KAlF4 (space group I-4m2), [100], [001] shear strain component = +4.5% by HSE06+D3(BJ)-ATM => calculated smallest direct gap 8.620 eV